First-principles data

Within DFT-PBEsol, the (10-10) surface of Nb2PtGa3 (space group P63/mmc) (13.4 Å film) is found to have a surface energy per unit area of 1.83 J/m^2.